r2SCAN+SOC predicts that the neutral point defect V_Ag in Y5Pd2Ag [Fmmm] (supercell of 32 atoms) has a density of states within about 0.4 eV of the Fermi energy of 1.009 states/eV per atom.
GGA-PBEsol predicts that Fe substituting for Ni in Ni2B [I4/mcm] (1 in 16) has a density of states within about 0.4 eV of the Fermi energy of 0.675 states/eV per atom, a spin polarisation in the vicinity of the Fermi level of -7.65 %, a total spin moment per cell of 2.106 μB and a max. atomic spin moment ms of 1.568 μB.
HSE predicts that the point defect Al_Zn in Pd8Zn2P [P4/mmm] (1 of 8 replaced) has a density of states within about 0.4 eV of the Fermi energy of 0.400 states/eV per atom.
rev-vdW-DF2 gives epsilon-tantalum nitride [P-62m] a density of states within about 0.4 eV of the Fermi energy of 0.112 states/eV per atom.
rVV10 gives Nb2W2S5Se3 [P1] a density of states within about 0.4 eV of the Fermi energy of 0.413 states/eV per atom.
GGA-PBEsol gives Ge substituting for Pt in Pt3Al [Pm-3m] (1 in 24) a density of states within about 0.4 eV of the Fermi energy of 0.413 states/eV per atom.
GGA-PBEsol predicts that the neutral point defect V_Mo (site 3 of 7) in ordered W0.1875Mo0.8125 [Amm2] (supercell of 32 atoms) (remark: doubtful) has a density of states within about 0.4 eV of the Fermi energy of 0.591 states/eV per atom.
SOGGA predicts that BaZn2Ga6 [P4/mmm] (remark: doubtful) has a density of states within about 0.4 eV of the Fermi energy of 0.350 states/eV per atom.